[transition-state theory on r²SCAN+rVV10 (no better than guessing on published processes)] TiN(111), with a full layer of NH in the places of the next N versus amorphous HfO2 with 6.7 OH per nm², initial uptake of MoO2Cl2 after the inhibitor (dimethylamino)trimethylsilane (100 Pa; a layer with a one-molecule gap in each cell wherever it stays), precursor at 10 Pa (remark: this method missed its lab check on sticking probabilities; first steps on ideal surfaces, not a film's selectivity; one patch of a glass that a learned potential made; the limits are for a further step that takes 1 s or no time; this approach missed its lab check on selectivity): lower limit of log10 of the uptake rate on NH-covered TiN over that on HfO2 (250 °C) = -4.4, upper limit of log10 of the uptake rate on NH-covered TiN over that on HfO2 (250 °C) = -0.4